DFT results

compound	symmetry	theory	formation energy [eV/atom]
Ba(OH)I	R3m	DFT-r2SCAN	-2.03
monoclinic niobium(IV) telluride	C2/m	r2SCAN+rVV10	-0.55
Na3B7O12	P-1	DFT-r2SCAN	-2.55
SbSBr	Pnma	HSE06+D3	-0.49